## PtPoO4 in C2/m
r2SCAN+rVV10 results
volume: 14.1 Å³/atom

## CaBeSiO4 in Cc
DFT (PBE) results
energy of formation: -2.92 eV/atom